DFT results

An ultrathin sheet of ordered W₀.₅Mo₀.₅Se₂ (space group Pmma) (2-layer slab) was studied in MACE-MPA-0+D3(BJ) (machine-learned potential), where its cleavage energy equals 0.51 J/m2.

Within PBE+D3, a (0 1 0) slab of ordered Ga₁.₅Al₀.₅S₃ (space group Cm) (t_film = 3.7 Å) (remark: doubtful: it includes the strain energy of another functional's geometry) is found to have a specific surface energy of 0.48 J/m2.

The (10-10) surface of ScRuGe (space group P-62m) (11.9 Å film) was studied in r2SCAN meta-GGA, where its D(E) averaged from about 0.2 eV below to about 0.2 eV above EF equals 0.511 states/eV per atom.

A (112̄0) slab of InAl₂N₃ (space group P3m1) (t_film = 9.8 Å) was studied in PBEsol+D3(BJ), where its CBM depth below vacuum equals 4.17 eV.

Within MACE-MPA-0 (machine-learned potential), Li₃AlGa₂O₆ (space group C2/m) is found to have a speed of sound (shear waves, polycrystal) of 4.443 km s⁻¹ and an elastic-constant Debye temperature TD of 709.6 K.

Within PET-OMAD-S (machine-learned potential), the (100) surface of ZrSiTe (space group P4/nmm) (20.4 Å film) is found to have a specific surface energy of 1.48 J/m2.

Within DFT-LDA, Ga_Si in Ge₂SiC (space group R3m) (1 out of 7) is found to have a cell parameter a of 3.508 Å, a unit-cell edge length c of 18.05 Å, a doped-site bond distance d_avg, averaged over the 4 nearest neighbours of 2.315 Å and a relative change in volume per atom of -0.316 %.

The (001) surface of PdAg2 (space group Immm) (4.3 Å film) was studied in revPBE, where its work function equals 4.28 eV.